Q: What does transition-state theory on RPBE//r2SCAN+rVV10 give for the reaction O-H* + O-VO(OiPr)2* → (O)2VO(OiPr)* + iPrOH (later ligand exchange; following O-H* + VO(OiPr)3 → O-VO(OiPr)2* + iPrOH; the grafted V is bonded to one O of the surface) on a-SiO$_{2}$ with 4.1 OH/nm² (1.45 nm² cell) (remark: r2SCAN+rVV10 missed its lab check on barriers; one patch of a glass that a learned potential made)?
A: The log k (base 10, s⁻¹), 100 °C is 1.4, the log k (base 10, s⁻¹), 200 °C is 3.7, the log k (base 10, s⁻¹), 300 °C is 5.1 and the log k (base 10, s⁻¹), 400 °C is 6.1.

Task: estimate the transition-state theory on rev-vdW-DF2//r2SCAN+rVV10 result for the ligand transfer F* + AlCl(CH3)2 → CH3* + AlFCl(CH3), which hands CH3 to a top Ti atom (originally bonded to 4 O and 2 F) on (101) facet of anatase TiO$_{2}$, fluorinated with 10.3 F per nm² (1.16 nm² cell) (remark: r2SCAN+rVV10 missed its lab check on barriers; a higher saddle may lie on the way; its electronic state is in doubt; the path was followed in a higher electronic state; the products lie above the transition state).
Answer: common logarithm of the elementary-step rate constant in s⁻¹ at 150 °C, referenced to the adsorbed state 2.0, common logarithm of the elementary-step rate constant in s⁻¹ at 250 °C, referenced to the adsorbed state 3.6 and common logarithm of the elementary-step rate constant in s⁻¹ at 350 °C, referenced to the adsorbed state 4.8

Q: What does transition-state theory on r2SCAN+rVV10 give for the reaction O-SiMe2(NMe2)* + H2O → O-SiMe2(OH)* + HNMe2 (co-reactant's ligand exchange; following O-H* + SiMe2(NMe2)2 → O-SiMe2(NMe2)* + HNMe2; the grafted Si is bonded to one O of the surface) on a-InGaZnO$_{4}$ (6.9 OH/nm²) (1.16 nm² cell) (remark: this method missed its lab check on barriers; a higher saddle may lie on the way; one patch of a glass that a learned potential made)?
A: The lg k, k in s⁻¹, for barrier crossing from an intermediate at 300 °C is 4.3 and the lg k, k in s⁻¹, for barrier crossing from an intermediate at 400 °C is 5.5.

Task: estimate the transition-state theory on rev-vdW-DF2//r2SCAN+rVV10 result for the reaction B(C2H5)3(g) → B(C2H5)2* + C2H5* (dissociative adsorption; B(C2H5)2 goes to the Al adatom and C2H5 to the Al rest atom) at an adatom and the nearest rest atom (bare Al and bare Al) on Al-adatom (2 × 2) structure of the clean AlN(0001) surface (1.00 nm² cell) (remark: r2SCAN+rVV10 missed its lab check on barriers).
Answer: decadic logarithm of the unimolecular rate constant (s⁻¹) for reaction of the adsorbed complex at 1100 °C 11.0, decadic logarithm of the unimolecular rate constant (s⁻¹) for reaction of the adsorbed complex at 1350 °C 11.4 and decadic logarithm of the unimolecular rate constant (s⁻¹) for reaction of the adsorbed complex at 1600 °C 11.7